Computed values

With r²SCAN-D4//ωB97X-D3(BJ), we obtain for the gas-phase dissociative ionization e⁻ + Si(tBu)Cl3 → Si(tBu)Cl2⁺ + Cl + 2 e⁻ (remark: not checked against measurements) a 0 K thermochemical threshold energy of 11.76 eV.
Calculations on tetragonal Pd$_5$AgP (P4/mmm) with r²SCAN with spin–orbit coupling (remark: not checked against measurements) yield a square of the intraband plasma energy along the a axis of 24.5 eV² and a square of the intraband plasma energy along the c axis of 22.2 eV².
With DFT-PBEsol, we obtain for Na2Li5Sn4 (R-3m) (r2SCAN structure) a ballistic conductance per unit area across the (0001) plane of 0.0586 ×10¹⁵ S/m², a ballistic conductance per unit area across the (10$\bar{1}$0) plane of 0.255 ×10¹⁵ S/m², a ballistic conductance per unit area across the (11$\bar{2}$0) plane of 0.255 ×10¹⁵ S/m² and a ballistic conductance per unit area across the (10$\bar{1}$1) plane of 0.254 ×10¹⁵ S/m².
Calculations on SiBr$_3$⁻ formation by electron impact on gas-phase Si$_2$Br$_6$ (ion-pair channel, with SiBr$_3$⁺ as co-product) (parent molecule: hexabromodisilane) with r²SCAN-D4//ωB97X-D3(BJ) (remark: not checked against measurements) yield a 0 K thermochemical threshold energy of 7.64 eV.
Calculations on a B atom (in B2H5; bonded to 3 H and B, and to Si of the surface) of the adsorbed product of the step Si-H* + B2H6 → Si-B2H5* + H2 on 2×1-reconstructed Si(100) slab with both atoms of every dimer singly H-terminated (adsorbed at an areal density of 0.85/nm²) with r²SCAN+rVV10 (remark: the product may have lower forms) yield a minimum B–H bond length of 1.19 Å, a longest B–H bond of 1.31 Å, a B–B bond length of 1.76 Å, an interatomic distance of the B-Si bond (adsorbate to substrate) of 2.02 Å and a Δz above the uppermost heavy atom of the adsorbate-free surface of 1.9 Å.
With DFT-r2SCAN, we obtain for an extra Ga atom in hydrogenated amorphous silicon carbonitride (SiCN:H) with 21% H (charge 0, mean over cells) (remark: not checked against measurements; the glass is a bond-switching model; charge or spin leaves the guest in some cells; the guest binds to a flaw of the glass in some cells) a migration barrier over 10 Å from the lowest-energy site of 3.52 eV.
With one-shot HSE06 on r²SCAN+rVV10 orbitals and geometries, we obtain for a slab model of the monoclinic HfO$_2$ (001) surface (P21/c, free-standing, 6 cation layers) (26 Å² surface cell, 3 H$_2$O added to each of the top and bottom faces) (remark: not checked against measurements; some molecules are loosely bound and turn easily; sensitive to the arrangement of H; the k-mesh can miss a band edge) a mean IE of the two faces of 7.82 eV, an electron affinity χ (two-surface average) of 1.94 eV and a calculated electronic band gap (counting any surface states) of 5.9 eV.
Calculations on Si diffusing by the vacancy mechanism in cubic ZrN (Fm$\bar{3}$m) (substitutional on the N site, paired with V_N) with DFT-r2SCAN yield a Bader charge of Si in the lowest-energy configuration of -1.68 e, a Si magnetic moment in the lowest-energy configuration of 0.0 μB, a relaxation volume Ω$_{rel}$ of the lowest-energy state of 13.7 Å³ and a nearest silicon-zirconium separation in the lowest-energy state of 2.41 Å.
Calculations on dissociative electron attachment to gas-phase RuO$_2$F yielding F⁻ and RuO$_2$ with ωB97M-V//ωB97X-D3(BJ) (remark: not checked against measurements) yield a 0 K thermochemical threshold energy of 0.53 eV.
With transition-state theory on rev-vdW-DF2//r²SCAN+rVV10, we obtain for the reaction Ti(NMe2)4 → C8H23N4Ti* + H* (by C-H scission; Ti(NMe2)4 = tetrakis(dimethylamido)titanium) on bare Cu(111) (0.88 nm² cell, gas at 10 Pa) (remark: this method missed its lab check on sticking probabilities; crowded by its periodic images; with estimated vibrations) an E$_a$(from adsorbed state, 250 °C) in the Arrhenius rate law of 0.75 eV, a decadic logarithm of the rate coefficient in s⁻¹ for reaction out of the adsorbed state at 250 °C of 6.3, a log10(k$_{rev}$/s⁻¹) at 250 °C of 10.8 and a log10 of the reactive uptake coefficient at 250 °C of -6.7.
Calculations on O at an interstitial site in monoclinic As$_2$Se$_3$ (C2/m) with DFT-HSE06 (remark: a further charge may be stable; a lower state may be missing; this method missed its lab check) yield a q$_{max}$ (stable charge states) of 0.00 e and a lowest stable defect charge state of -2 e.
Calculations on Si on N's site in wurtzite AlN (P63mc) (charge 0, spin 1/2, about C1 symmetry, nucleus: N with 4 Al at 1.87 to 1.89 Å, 3.13 Å from the atom with the most spin) with DFT-HSE06 yield a ¹⁴N Fermi contact hyperfine constant of 4.11 MHz, a dipolar hyperfine coupling T of ¹⁴N (A∥ = A$_{iso}$ + 2T) of 1.31 MHz, a quadrupolar coupling constant C$_Q$ for nitrogen-14 of -0.57 MHz, an EFG asymmetry parameter η of 0.85, a local spin population from Voronoi analysis of 0.025 electrons and a spin-up minus spin-down s occupation in the atom's PAW sphere of 0.002 electrons.
With harmonic transition-state theory on r²SCAN+rVV10//rev-vdW-DF2, we obtain for CH$_3$I(a) → CH$_3$(a) + I(a) on the Ni(111) facet (remark: the same calculation in rev-vdW-DF2 missed its lab check on barriers) a 200 °C forward rate constant, log10(k/s⁻¹) of 9.9, a 300 °C forward rate constant, log10(k/s⁻¹) of 10.5, a 400 °C forward rate constant, log10(k/s⁻¹) of 10.9, a log10 of the reverse reaction rate per site in s⁻¹ at unit coverages and 300 °C of -4.8 and a reactive sticking coefficient at 300 °C (log10) of 0.0.
Calculations on the TiHCl⁺ + H + 2e⁻ channel in electron ionization of gaseous TiH$_2$Cl with B2GP-PLYP-D3(BJ)//ωB97X-D3(BJ) (remark: not checked against measurements) yield a 0 K thermochemical threshold energy of 10.26 eV.
Calculations on tetragonal ScNi$_2$Si$_2$ (I4/mmm) (monocrystalline with (111) top facet, current flow along [1$\bar{1}$0], zero surface specularity) with r²SCAN + a Boltzmann size-effect model (remark: not checked against measurements; its bulk resistivity comes from a calculation that missed its lab check) yield a thin-film resistivity at 295 K and 5 nm thickness of 29.7 micro-ohm cm, a thin-film resistivity at 295 K and 10 nm thickness of 25.3 micro-ohm cm and a thin-film resistivity at 295 K and 20 nm thickness of 22.9 micro-ohm cm.
With r²SCAN+rVV10, we obtain for the reaction MoOF4 → MoF4* + O* on clean (111) facet of Pt (1.07 nm² surface unit cell) (remark: its electronic state is in doubt) a d$_{TS}$(Mo–O) of the bond cleaved in the reaction of 2.59 Å and a lower bound on ν$_{imag}$ of the transition state of 105 cm^-1.